First-principles data

- dissociation step *CHCHCCO → *CHCHC + *CO on the (111) facet of Ir: optB88-vdW//rev-vdW-DF2 (remark: not checked against measurements) reaction energy (each species adsorbed separately) -0.89 eV
- gaseous Te(OH)(OMe), name: hydroxo(methoxo)tellurium: ωB97M-V//ωB97X-D3(BJ) (remark: not checked against measurements) vertical ionization energy 8.44 eV, adiabatic ionization energy 8.13 eV, adiabatic electron affinity 1.08 eV, anion vertical detachment energy 2.76 eV
- aqueous conversion of [Mn(NH3)(OH)(H2O)4]⁺ (octahedral, sextet) to [Mn(NH3)(OH)(H2O)3]⁺ (trigonal bipyramidal, sextet), water gained or lost referenced to the liquid: LC-ωPBE-D3(BJ)/SMD//B3LYP-D4 with no outer waters (remark: not checked against measurements) standard Gibbs energy change at 25 °C -3.6 kJ/mol
- clean (110) facet of W, bis(ethylcyclopentadienyl)ruthenium adsorbed on a full inhibitor layer of butanethiol (bound by BuSH → C4H9* + S* + ½ H2; 2.7 per nm²), less one molecule per cell,, supercell area of 1.48 nm²: transition-state theory on rev-vdW-DF2//r²SCAN+rVV10 (remark: not checked against measurements; with estimated vibrations) Arrhenius activation energy of molecular desorption (250 °C) 1.66 eV, log10 of the rate constant of molecular desorption in s⁻¹ (150 °C) -1.2, log10 of the rate constant of molecular desorption in s⁻¹ (250 °C) 2.7, log10 of the rate constant of molecular desorption in s⁻¹ (350 °C) 5.2